Crystal; Symmetry; System; Functional; WF [eV]
ReSSe; P-3m1; sheet, 2 layers; PBE+D3(BJ); 4.2